Computed values

Task: estimate the r²SCAN result for YbHfIr<sub>2</sub> (P4/mmm).
Answer: free-carrier plasma frequency 4.07 eV, root-mean-square Fermi velocity 3.05 ×10⁵ m/s, resistivity–mean free path product (ρλ) 16.1 ×10⁻¹⁶ Ω m², smallest principal plasma frequency 3.58 eV, ω<sub>p</sub>,max 4.91 eV and ρλ along the most favorable axis 11.5 ×10⁻¹⁶ Ω m²